Simulation summary

Compound & Space group & Theory & Volume [Å³/atom] \\
\hline
monoclinic Co2Zr6N & P2_1/c, No. 14 & r2SCAN & 18.0 \\